Within LAK on r²SCAN geometries, an In atom (with a share of the trapped electrons; neighbours O at 2.14, 2.16 and 2.16 Å; H at 2.01 Å; nearest metal Zn at 2.76 Å; 1.71 Å from the defect) at an O vacancy holding one H (charge -1; as H on metal; the missing O was bonded to 4 In; nearest metals In at 1.7 Å, In at 2.4 Å, In at 2.5 Å, In at 2.5 Å and Zn at 2.8 Å) in amorphous InZnO_x (In/Zn = 2/1) (remark: such values missed their lab check, which had only other elements; a learned potential made the glass; it may ionize in a larger cell; metals trap two of the electrons, and in HSE06 such forms are almost never as stable as charge +1; includes a lasting rearrangement of the glass; the sign means little, as η is near 1) is found to have a C_Q(¹¹⁵In) of -204 MHz and an asymmetry parameter η of the electric field gradient tensor of 0.90.